Formula, Case, Functional, Remark, "Piezoelectric strain coefficient d33,f of a clamped thin film, normal to the film plane [pm/V]"
noncentrosymmetric orthorhombic Pca2₁ polymorph of ZrO2, "(001) film, -1% biaxial strain, single domain, axis 1 = long axis, axis 3 ∥ P (fluorite reference)", DFT-r2SCAN, not checked against measurements, -2.87